rev-vdW-DF2//r2SCAN+rVV10 run on β-Si3N4(0001) with 6.0 OH and 6.0 NH per nm², carrying the product of O-H* + Ru(acac)2(CO)2 → O-Ru(acac)(CO)2* + Hacac, reaction Ru(acac)(CO)2* + H2 → RuH(CO)2* + Hacac, 1.50 nm² supercell (remark: not checked against measurements; the precursor's own reaction is doubtful; the slab has a lower form) finished: E_TS − E_IS, with the adsorbed state as initial state (IS) = 0.75 eV, apparent barrier (transition state vs. separated reactants) = 0.42 eV, reaction energy to the adsorbed products, relative to the separated reactants = -0.54 eV, ΔE, separated reactants → separated products = 0.68 eV, product desorption energy = 1.23 eV
transition-state theory on ωB97M-V//r2SCAN+rVV10 (no better than guessing on published processes) run on Cl-passivated Si(100)-2×1 surface (one Cl per dimer atom) relative to amorphous SiO₂ with 4.1 OH groups per nm², initial uptake of Si3H8 with no inhibitor, precursor supplied at 10 Pa (remark: r2SCAN+rVV10 missed its lab check on sticking probabilities; first steps on ideal surfaces, not a film's selectivity; one patch of a glass that a learned potential made; the slab has a lower form; this approach missed its lab check on selectivity; uptake on Cl-terminated Si is rough) finished: log10 relative uptake rate (Cl-terminated Si vs. SiO₂, 400 °C) = -1.2, log10 relative uptake rate (Cl-terminated Si vs. SiO₂, 500 °C) = -1.1, log10 relative uptake rate (Cl-terminated Si vs. SiO₂, 600 °C) = -1.0
r2SCAN+rVV10 run on amorphous WO₃ with 4.1 × 10¹⁴ OH/cm² (model of W native oxide), reaction C5H13O2Si* + H* → C3H8 + C2H6O2Si* at a full inhibitor layer of trimethoxy(propyl)silane (bound by Si(nPr)(OMe)3 + H* → SiC5H13O2* + CH4O; 2.0 per nm²), 1.46 nm² supercell (remark: this method missed its lab check on layers' densities and losses; a structure isn't fully relaxed; one patch of a glass that a learned potential made) finished: reaction energy after desorption of the gaseous product = 1.78 eV, product desorption energy = 0.04 eV
transition-state theory on ωB97M-V//r2SCAN+rVV10 run on amorphous HfO₂ surface with an OH density of 6.7 nm⁻², reaction O-H* + Hf(NMe2)4 → O-Hf(NMe2)3* + HNMe2 (Hf(NMe2)4 = tetrakis(dimethylamido)hafnium) at a full inhibitor layer of hexanethiol (bound by HexSH + OH* → C6H13S* + H2O; 4.2 per nm²), less one molecule per cell,, cell footprint 1.19 nm², gas pressure set to 10 Pa (remark: not checked against measurements; from a constrained structure, not a true saddle; one patch of a glass that a learned potential made; the top may be a constrained point on the way into the layer; with estimated vibrations) finished: log10 of the rate constant from the adsorbed state in s⁻¹ at 250 °C = -5.1
optB88-vdW//r2SCAN+rVV10 run on a-Al₂O₃/O-Ru(EtCp)* with 7.2 OH nm⁻², formed via O-H* + Ru(EtCp)(dmpd) → O-Ru(EtCp)* + Hdmpd, H2 adsorbed, 1.11 nm² supercell (remark: not checked against measurements; a bond of the adsorbed molecule is much longer than in the gas; one patch of a glass that a learned potential made; the slab has a lower form) finished: ΔE_ads for the molecularly adsorbed state (negative = stable) = -0.11 eV
transition-state theory on HSE06-D3(BJ)//r2SCAN+rVV10 run on amorphous TiO2 with 4.1 OH per nm², reaction Ru(acac)2(CO)2 → Ru(acac)2(CO)* + CO (Ru(acac)2(CO)2 = bis(acetylacetonato)dicarbonylruthenium), 1.46 nm² cell, gas at 10 Pa (remark: r2SCAN+rVV10 missed its lab check on sticking probabilities; a lower, reacted state exists; one patch of a glass that a learned potential made; with estimated vibrations) finished: log10 of the site-normalized net reaction rate in s⁻¹ at 150 °C, with competing channels neglected = -3.6, log10 of the site-normalized net reaction rate in s⁻¹ at 250 °C, with competing channels neglected = -3.3, log10 of the site-normalized net reaction rate in s⁻¹ at 350 °C, with competing channels neglected = -3.3, log10 of the site-normalized net reaction rate in s⁻¹ at 450 °C, with competing channels neglected = -3.2
transition-state theory on r2SCAN+rVV10 run on bare TiN(100), reaction C2H5O* → C2H4 + O* + H* at a full inhibitor layer of ethanol (bound by EtOH → C2H5O* + ½ H2; 6.7 per nm²), 1.78 nm² cell (remark: this method missed its lab check on layers' densities and losses; with estimated vibrations) finished: decadic logarithm of the rate constant for release of the gaseous product from the surface in s⁻¹ at 250 °C = 12.5
transition-state theory on rev-vdW-DF2//r2SCAN+rVV10 run on bare W(110) slab, reaction Hf(MeCp)2Me2 → C14H19Hf* + H* (by C-H scission; Hf(MeCp)2Me2 = dimethylbis(methylcyclopentadienyl)hafnium) at a full inhibitor layer of bis(dimethylamino)dimethylsilane (bound by SiMe2(NMe2)2 → SiC4H12N* + C2H6N*; 1.3 per nm²), cell footprint 1.48 nm², gas pressure set to 10 Pa (remark: not checked against measurements; assumes that the H is carried off; the inhibitors move aside, over an unknown barrier; with estimated vibrations) finished: log10 of the site-normalized net reaction rate in s⁻¹ at 150 °C, with competing channels neglected = -12.2, log10 of the site-normalized net reaction rate in s⁻¹ at 250 °C, with competing channels neglected = -10.5, log10 of the site-normalized net reaction rate in s⁻¹ at 350 °C, with competing channels neglected = -9.3
RPBE//r2SCAN+rVV10 run on bare Ru(0001) slab, H2 adsorbed on a full inhibitor layer of N,N-dimethylaniline (bound by PhNMe2 → C8H10N* + ½ H2; 1.9 per nm²), 1.57 nm² supercell (remark: r2SCAN+rVV10 missed its lab check on layers' densities and losses) finished: ΔE_ads for the molecularly adsorbed state (negative = stable) = 0.14 eV
optB88-vdW//r2SCAN+rVV10 run on bare Cu(111) slab, reaction Rh(acac)3 → Rh(acac)2* + acac* (Rh(acac)3 = tris(acetylacetonato)rhodium), 1.48 nm² supercell (remark: r2SCAN+rVV10 missed its lab check on barriers; a lower, reacted state exists) finished: E_TS − E_IS, with the adsorbed state as initial state (IS) = 1.01 eV
transition-state theory on r2SCAN+rVV10 run on wurtzite CoO(0001) with 5.7 bridging OH per nm² (a model of cobalt's native oxide), carrying the product of Ru(dmbd)(CO)3 → Ru(dmbd)(CO)2* + CO, reaction Ru(dmbd)(CO)2* + H2 → Ru(dmbd)(CO)(H2)* + CO, cell footprint 1.40 nm², gas pressure set to 10 Pa (remark: not checked against measurements; a higher saddle may lie on the way; a lower path may exist; other bonds change too; the ligand could probably leave far faster unaided; with estimated vibrations) finished: log10 of the site-normalized net reaction rate in s⁻¹ at 150 °C, with competing channels neglected = -11.6, log10 of the site-normalized net reaction rate in s⁻¹ at 250 °C, with competing channels neglected = -8.4, log10 of the site-normalized net reaction rate in s⁻¹ at 350 °C, with competing channels neglected = -6.3, log10 of the site-normalized net reaction rate in s⁻¹ at 450 °C, with competing channels neglected = -4.7
r2SCAN+rVV10 run on (NH₂ + H)/Si(100)-(2×1) (1 NH₂ and 1 H per dimer, all NH₂ on the same side of the row), tricarbonyl(trimethylenemethane)ruthenium adsorbed on a full inhibitor layer of butanethiol (bound by BuSH + NH2* → C4H9S* + NH3; 3.4 per nm²), less one molecule per cell,, 1.18 nm² supercell (remark: not checked against measurements) finished: ΔE_ads for the molecularly adsorbed state (negative = stable) = -0.60 eV
transition-state theory on rev-vdW-DF2//r2SCAN+rVV10 run on amorphous SiO₂ surface with an OH density of 4.1 nm⁻², reaction O-H* + HfCl4 → O-HfCl3* + HCl at a full inhibitor layer of bis(dimethylamino)dimethylsilane (bound by SiMe2(NMe2)2 + H* → SiC4H12N* + C2H7N; 2.1 per nm²), cell footprint 1.45 nm², gas pressure set to 10 Pa (remark: not checked against measurements; from a constrained structure, not a true saddle; one patch of a glass that a learned potential made; the slab has a lower form; the top may be a constrained point on the way into the layer; with estimated vibrations) finished: lg of the reactive collision probability at the surface at 250 °C = -2.0
transition-state theory on rev-vdW-DF2//r2SCAN+rVV10 run on hydroxylated wurtzite ZnO(0001), with 5.6 bridging OH per nm², reaction O-H* + Hf(NMe2)4 → O-Hf(NMe2)3* + HNMe2 (Hf(NMe2)4 = tetrakis(dimethylamido)hafnium) at a full inhibitor layer of (dimethylamino)trimethylsilane (bound by SiMe3(NMe2) + H* → SiC3H9* + C2H7N; 2.8 per nm²), 1.44 nm² cell, gas at 10 Pa (remark: not checked against measurements; the polar slab has an unscreened field; with estimated vibrations) finished: log10 of the rate constant from the adsorbed state in s⁻¹ at 250 °C = -23.9
r2SCAN+rVV10 run on Si0.5Ge0.5(100), with OH on each dimer's Si and H on its Ge, on alternate sides of the row, reaction Ge-H* + Ru(EtCp)2 → Ge-Ru(EtCp)* + EtCpH (Ru(EtCp)2 = bis(ethylcyclopentadienyl)ruthenium), 1.22 nm² cell (remark: not checked against measurements; one random arrangement of the alloy) finished: reaction energy to the adsorbed products, relative to the separated reactants = -0.22 eV, ΔE, separated reactants → separated products = 1.57 eV, product desorption energy = 1.79 eV
optB88-vdW//r2SCAN+rVV10 run on bare Pt(111), MoO2Cl2 adsorbed on a full inhibitor layer of butanal (bound by butanal → C4H7O* + ½ H2; 5.4 per nm²), less one molecule per cell,, 1.67 nm² cell (remark: not checked against measurements; it binds more strongly between the inhibitors; the reference layer relaxed to a lower form) finished: ΔE_ads for the molecularly adsorbed state (negative = stable) = -0.54 eV
r2SCAN+rVV10 run on amorphous MoO₃ with an OH density of 4.1 nm⁻², as a model of native Mo oxide, reaction [C4H9S]* + Ru(tmm)(CO)3 → [C4H9S]Ru(tmm)(CO)2* + CO (Ru(tmm)(CO)3 = tricarbonyl(trimethylenemethane)ruthenium) at a full inhibitor layer of butanethiol (bound by BuSH + OH* → C4H9S* + H2O; 4.1 per nm²), 1.46 nm² supercell (remark: not checked against measurements; one patch of a glass that a learned potential made) finished: reaction energy to the adsorbed products, relative to the separated reactants = 0.91 eV, ΔE, separated reactants → separated products = 1.09 eV
transition-state theory on r2SCAN+rVV10 run on amorphous Ta₂O₅ surface with an OH density of 4.7 nm⁻², reaction MoCp2H2 → MoH(C5H5)2* + H* (MoCp2H2 = bis(cyclopentadienyl)dihydridomolybdenum), cell footprint 1.27 nm², gas pressure set to 10 Pa (remark: this method missed its lab check on sticking probabilities; one patch of a glass that a learned potential made; the slab has a lower form; with estimated vibrations) finished: base-10 logarithm of the Arrhenius A factor for reaction from the adsorbed precursor state in s⁻¹ at 250 °C = 12.9, log10 of the rate constant from the adsorbed state in s⁻¹ at 250 °C = -3.5
transition-state theory on optB88-vdW//r2SCAN+rVV10 run on disordered RuO₂ layer on Ru(0001), with 3.8 OH per nm² (a model of ruthenium's native oxide), bis(ethylcyclopentadienyl)ruthenium adsorbed on a full inhibitor layer of butylphosphonic acid (bound by BuPO3H2 + OH* → PC4H10O3* + H2O; 3.8 per nm²), less one molecule per cell,, 1.57 nm² supercell (remark: not checked against measurements; its electronic state is in doubt; one patch of a glass that a learned potential made; the reference layer relaxed to a lower form; with estimated vibrations) finished: molecular desorption activation energy from the local Arrhenius slope at 250 °C = 1.13 eV, log10 k_des (k_des in s⁻¹) for desorption of the intact molecule at 150 °C = 4.7, log10 k_des (k_des in s⁻¹) for desorption of the intact molecule at 250 °C = 7.3, log10 k_des (k_des in s⁻¹) for desorption of the intact molecule at 350 °C = 9.1